Calculations on GeNi<sub>2</sub>Sc<sub>2</sub>Te in P-4m2 with GGA-PBE yield a calculated band gap of 0.06 eV.

Calculations on PdSmTl in P-62m with GGA-PBEsol yield an enthalpy of formation of -0.69 eV/atom.

With r²SCAN, we obtain for AsFe<sub>2</sub>PSr in I4mm a calculated density of 5.37 g/cc, a decomposition energy (negative if stable) of 5 meV/atom, a cohesion energy of 4.19 eV/atom and a Fermi-level density of states of 0.10 per eV per atom.

Calculations on Cl<sub>4</sub>HgLiRb in Ama2 with HSE yield a calculated band gap of 4.38 eV.